Computed values

Crystal  Symmetry  System  Theory  Remark  M_tot per cell [μ_B]  max. atomic spin moment m_s [μ_B]
KH3Cu2P2O8F2  C2/m  neutral H vacancy (VH) (2-fold site), 36-atom cell  DFT-HSE06  -  5  0.861
GaIn4As4Sb  Imm2  neutral As vacancy (VAs) (site 2 of 4), 30-atom cell  DFT-PBEsol  doubtful  0.163  0.015
GeGa4Se7  Pc  neutral Ge vacancy, 48-atom cell  DFT-PBEsol  doubtful  0.206  0.055
GaSF  Pnnm  Sb-on-S substitution (SbS), 1 in 8  DFT (LDA)  -  1  0.283
ordered Sn0.125Si0.875C  C2  neutral C vacancy (VC) (site 3 of 4), 48-atom cell  DFT-PBEsol  doubtful: the cell isn't fully relaxed  1.964  0.125
β-NaFeO2-type magnesium silicon nitride  -  Be-on-Si substitution (BeSi), 1 in 8  DFT-r2SCAN  -  2  0.419
ZnBe3Se4  P-43m  Ag-on-Zn substitution (AgZn), 1 in 8  DFT-r2SCAN  -  0.996  0.136
Zn2CdSSe2  I-4m2  P-on-Se substitution (PSe), 1 in 10  DFT-r2SCAN  -  1  0.316
KSbP2O8  R-3  As-on-O substitution (AsO) (4-fold site), 1 in 32  DD-RSH-CAM  -  1  0.371
Cu3K2Ge5O14  P-1  Ga-on-Ge substitution (GaGe) (site 3 of 3), 1 in 5  MS0  -  2  0.649
TiCa2O4  Fddd  neutral Ca vacancy (VCa), 28-atom cell  DFT (LDA)  -  2  0.262
Tl4Br3At  Cmmm  Cd substituting for Tl (next to 2 At and 4 Br), 1 in 16  r2SCAN+rVV10  -  1  0.435
HgC4N2H4Br2  C2/m  neutral H vacancy, 26-atom cell  vdW-DF-cx  -  1  0.388
zinc blende mercury(II) sulfide  -  Zr-on-Hg substitution (ZrHg), 12.5% Zr  CAM-B3LYP  doubtful: a missing or small moment may come from starting with too little spin, or none  0.000  0.000
PtHfSi  Pnma  Fe-on-Pt substitution (FePt), 1 in 8  DFT-PBEsol  doubtful: the moment doesn't fit the electron count, so bands are partly filled on this k-mesh  1.099  0.781
monoclinic lanthanum orthotantalate  -  Pb-on-Ta substitution (PbTa), 25% Pb  r2SCAN+rVV10  -  1  0.415
brownmillerite-type C2A  -  P-on-O substitution (PO) (site 3 of 3), 1 in 20  r2SCAN+D3(BJ)-ATM  -  1  0.381
AlBNP  P3m1  zinc replacing boron, 1 in every 9 substituted  DFT (LDA)  doubtful  0.000  0.000
layered perovskite NiRb2F4  -  Fe-on-Ni substitution (FeNi), 1 in 4  DFT-r2SCAN  -  2  3.502
SnCdGe2O7  Imma  Cu-on-Cd substitution (CuCd), 1 in 4  DFT-PBEsol  -  1  0.596
SrPS3  P21/c  Sn substituting for P, 25% Sn  DFT-r2SCAN  -  1  0.103
delta′-strontium metasilicate  P21/c  B-on-Si substitution (BSi) (site 1 of 2), 1 in 8  HLE17  -  0.984  0.437
CeSrN2  R-3m  neutral Sr vacancy (VSr), 28-atom cell  DFT-PBEsol  -  2  0.167
NaBiHf2O6  C2/m  neutral Na-on-Hf antisite, 30-atom cell  DFT-HSE06  doubtful  0.000  0.000